DFT results

Al3 Cu2 [I4/mmm, #139] was studied in rev-vdW-DF2, where its electronic density of states near the Fermi level (within about 0.2 eV) equals 0.339 states/eV per atom.